The reaction RuCp2 → C10H9Ru* + H* (by C-H scission; RuCp2 = bis(cyclopentadienyl)ruthenium) at a full inhibitor layer of acetic acid (bound by AcOH → C2H3O2* + ½ H2; 6.7 per nm²), less one molecule per cell, on Cu(111) (clean surface) (surface cell area 1.48 nm²) was studied in r²SCAN+rVV10 (remark: an unconfirmed saddle; the inhibitors move aside, over an unknown barrier), where its atoms-in-molecules (AIM) charge of the reacting Cu atom at the transition state equals 0.19 e, its atoms-in-molecules (AIM) charge of the reacting C atom at the transition state equals -0.29 e and its atoms-in-molecules (AIM) charge of the reacting H atom at the transition state equals -0.07 e.
the gas-phase dissociation InH2(iPr)⁺ → InH(iPr)⁺ + H was studied in ωB97M-V//ωB97X-D3(BJ) (remark: not checked against measurements), where its dissociation energy at 0 K equals 1.26 eV.
The Hf_i defect in monoclinic HfO2 (P21/c, #14) (energetically preferred configuration in each charge state) was studied in DD-r²SCAN (remark: a doubtful state; not checked against measurements), where its (4+/3+) CTL above the VBM equals 3.67 eV, its pressure coefficient of the energy separation from the VBM up to the (+4/+3) level equals -9 meV/GPa and its ∂(E_CBM − ε(+4/+3))/∂P equals 17 meV/GPa.
Within ωB97M-V without VV10//ωB97X-D3(BJ), gaseous GeHBr3 (name: tribromogermane) is found to have a total dipole moment of 1.17 D.
The Ge_Si–H_i center in beta-Si3N4 (charge 0, spin 1/2, about Cs symmetry, nucleus: N with 2 Si at 1.72 to 1.73 Å and 1 Ge at 1.88 Å, 1.88 Å from the atom with the most spin, mean of 2 alike) was studied in HSE06 (remark: this charge is never the stable one), where its isotropic part of the nitrogen-14 hyperfine tensor equals 10.5 MHz, its axial part b of the ¹⁴N hyperfine interaction (A∥ = a_iso + 2b) equals 4.19 MHz, its e²Qq/h (¹⁴N) equals -2.41 MHz, its electric field gradient asymmetry parameter equals 0.66, its Voronoi atomic spin population ρ equals 0.076 electrons and its integrated s spin density inside the atomic PAW sphere equals 0.004 electrons.
gas-phase LuI homolysis to Lu and I was studied in CCSD(T)//ωB97X-D3(BJ) (remark: not checked against measurements; includes a large, rough spin-orbit shift; an atom's spin-orbit lowering may be too small), where its BDE(0 K) equals 4.01 eV.
Within PBE0-D3(BJ)//ωB97X-D3(BJ), the MoHF2 + F⁺ + 2e⁻ channel in the electron ionization of gas-phase MoHF3 (remark: not checked against measurements) is found to have a thermodynamic threshold (T = 0 K) of 22.53 eV.
The V_In defect in zinc-blende InP (charge -1, spin 1, about C2v symmetry, nucleus: P with 4 In at 2.56 to 2.57 Å, 4.09 Å from the atom with the most spin, mean of 4 alike) was studied in r²SCAN on HSE06 geometries (remark: a lower, rearranged state exists; the ground state is unsure; the isotropic part lacks core polarization), where its isotropic ³¹P hyperfine coupling constant equals 18.9 MHz and its ³¹P anisotropic hyperfine coupling constant b (A∥ = a + 2b) equals 8.20 MHz.